Simulation summary

ZrTiNb3In in P4mm by r2SCAN+rVV10 => magnetic moment per atom 0.0 Bohr magnetons per atom
AgBiSe2 in Fd-3m by r2SCAN+rVV10 => magnetic moment per atom 0.0 Bohr magnetons per atom
Ni5Si3 in C2/c by r2SCAN => magnetic moment per atom 0.0 Bohr magnetons per atom
Fe6CO2F18 in P-3m1 by r2SCAN+U+rVV10 => magnetic moment per atom 0.0 Bohr magnetons per atom
Cu10Si3 in P-43m by r2SCAN => magnetic moment per atom 0.0 Bohr magnetons per atom
Lu4Bi3 in I-43d by r2SCAN+rVV10 => magnetic moment per atom 0.4 Bohr magnetons per atom
Al2SnS4 in C2/c by HSE06 => magnetic moment per atom 0.0 Bohr magnetons per atom
Fe2O3 in C2/m by r2SCAN+U => magnetic moment per atom 0.0 Bohr magnetons per atom [experiment: Fe2O3 (γ): saturation moment per atom 0.48 μB (0 K)]
PbAuF5 in C2/c by r2SCAN+rVV10 => magnetic moment per atom 0.0 Bohr magnetons per atom
SnGe2O6 in P-31m by HSE06 => magnetic moment per atom 0.0 Bohr magnetons per atom
Bi2Hg4TaF12 in P1 by r2SCAN => magnetic moment per atom 0.0 Bohr magnetons per atom
La3MnON4 in I4/mcm by r2SCAN => magnetic moment per atom 0.0 Bohr magnetons per atom
ZnRh2Te4 in Fd-3m by r2SCAN+rVV10 => magnetic moment per atom 0.0 Bohr magnetons per atom
β-BiI by r2SCAN+rVV10 => magnetic moment per atom 0.0 Bohr magnetons per atom
Ga in P42/mnm by r2SCAN => magnetic moment per atom 0.0 Bohr magnetons per atom
Pb4Sb2Te in R-3m by r2SCAN => magnetic moment per atom 0.0 Bohr magnetons per atom
ScNb2N2 in P-3m1 by r2SCAN+D4 => magnetic moment per atom 0.0 Bohr magnetons per atom
Li2AcAlS4 in I-42m by r2SCAN => magnetic moment per atom 0.0 Bohr magnetons per atom
V2O3 in C2/c by r2SCAN+U (remark: the magnetic order is undecided) => magnetic moment per atom 0.0 Bohr magnetons per atom
ZnSnTeO6 in P42nm by r2SCAN => magnetic moment per atom 0.0 Bohr magnetons per atom
Ti3Mo in Fm-3m by r2SCAN => magnetic moment per atom 0.7 Bohr magnetons per atom
Hf2Ta4V7 in R-3m by r2SCAN (remark: the magnetic order is undecided) => magnetic moment per atom 0.0 Bohr magnetons per atom
Ti6Sb2N in P-3m1 by r2SCAN (remark: the magnetic order is undecided) => magnetic moment per atom 0.0 Bohr magnetons per atom
Ac2O3 in P-3m1 by r2SCAN => magnetic moment per atom 0.0 Bohr magnetons per atom